1. ScZr2C3 (space group P-3m1): r²SCAN crystallographic density D_x 5.61 g cm⁻³, decomposition energy ΔE_d (compound minus competing phases) 84 meV per atom, E_coh per atom 7.16 eV atom⁻¹, N(E_F) 0.34 per eV per atom
2. CsTaO3 (space group R3m): r²SCAN crystallographic density D_x 8.15 g cm⁻³, E_coh per atom 6.08 eV atom⁻¹
3. Th5SiSb3 (space group P63/mcm): r2SCAN+rVV10 crystallographic density D_x 10.20 g cm⁻³, decomposition energy ΔE_d (compound minus competing phases) -35 meV per atom, E_coh per atom 5.96 eV atom⁻¹, N(E_F) 0.85 per eV per atom
4. LiAgF4 (space group Pbam): r²SCAN crystallographic density D_x 4.30 g cm⁻³, E_coh per atom 3.18 eV atom⁻¹
5. tetragonal Zn2Li9P2F7 (space group P4/nmm, no. 129): r²SCAN crystallographic density D_x 3.08 g cm⁻³, decomposition energy ΔE_d (compound minus competing phases) 34 meV per atom, E_coh per atom 3.89 eV atom⁻¹
6. KLiNb2O6 (space group R3): r²SCAN crystallographic density D_x 4.34 g cm⁻³, decomposition energy ΔE_d (compound minus competing phases) 57 meV per atom, E_coh per atom 5.96 eV atom⁻¹
7. trigonal BeSb2 (space group P-3m1, no. 164): r2SCAN+rVV10 crystallographic density D_x 5.43 g cm⁻³, decomposition energy ΔE_d (compound minus competing phases) 108 meV per atom, E_coh per atom 3.05 eV atom⁻¹, N(E_F) 0.16 per eV per atom
8. triclinic Cu17Ni2CoZr14 (space group P1, no. 1): r²SCAN crystallographic density D_x 7.76 g cm⁻³, decomposition energy ΔE_d (compound minus competing phases) 9 meV per atom, E_coh per atom 4.92 eV atom⁻¹, N(E_F) 0.72 per eV per atom